First-principles data

Li2RhGa [F-43m], Pd substituting for Rh, 1 in 8 / DFT (r2SCAN) / unit-cell edge length a 5.951 Å / mean dopant-site bond length (CN = 8) 2.610 Å / ΔV$_{atom}$/V$_{atom}$ 0.704 %
low cristobalite (silicon(IV) oxide), (001) face, 5.3 Å thick / DFT (r2SCAN) / electron affinity 4.2 eV; vs lab value: SiO2 (amorphous): electron affinity 0.9 eV (300 K, approximate)
CaF2 [Pnma], (010) surface, 7.1 Å film / DFT-LDA / ionization potential 8.0 eV; vs lab value: CaF2 (Fm-3m): ionisation energy 11.96 eV (printed as work function, counted from valence band top)
tetragonal CdZn$_{4}$S$_{5}$(100) [I$\bar{4}$m2], 7.8 Å thick / DFT-LDA (remark: doubtful: it includes the strain energy of another functional's geometry) / specific surface energy 0.7 J/m²
ScTaO4 [I-4m2], F substituting for O (next to 1 Sc and 2 Ta), 25% F / DFT (r2SCAN) / mean dopant-site bond length (CN = 3) 2.164 Å / ΔV$_{atom}$/V$_{atom}$ 4.711 %
Mo$_{4}$SeS$_{3}$Te$_{4}$, 2D slab / DFT-LDA (remark: doubtful) / ionization potential 5.9 eV
hexagonal HfZrN$_{2}$ [P$\bar{6}$m2] / DFT-LDA / electronic density of states near the Fermi level (within about 0.2 eV) 0.254 states/eV per atom
SrBiS$_{2}$F, $\mathrm{V_{F}}$ (q = 0) in a sheet, 20-atom cell, μ$_{i}$ = μ$_{i}$(pure element) / DFT (r2SCAN) (remark: doubtful) / formation energy E$_{f}$ 5.4 eV
monoclinic SnPt$_{2}$S$_{2}$Se$_{4}$ [C2], 2D slab, thickness of 2 layers / DFT (r2SCAN) / electron affinity 4.6 eV
cotunnite-type barium dihydride(001), 11.6 Å thick / DFT (r2SCAN) / ionization potential 3.8 eV
chalcopyrite silver aluminium diselenide(110) [I$\bar{4}$2d], 10.4 Å thick / HSE06@PBE / electron affinity 3.8 eV
monoclinic NbW$_{3}$S$_{5}$Se$_{3}$ [Cm], 2D slab, 1 ML / DFT (r2SCAN) / electronic density of states near the Fermi level (within about 0.2 eV) 0.421 states/eV per atom